r2SCAN with HSE06's shift gives non-crystalline Hf<sub>0.56</sub>Ti<sub>0.33</sub>Bi<sub>0.11</sub>O<sub>1.945</sub> (remark: a learned potential made the glass) a theoretical Tauc band gap of 4.12 eV and an index of refraction at 633 nm of 2.229.